{"compound": "the gas-phase ion-pair formation e⁻ + NH3 → NH2⁺ + H⁻ + e⁻", "method": "r2SCAN-D4//ωB97X-D3(BJ)", "remark": "not checked against measurements", "0 K thermochemical threshold energy [eV]": 14.76}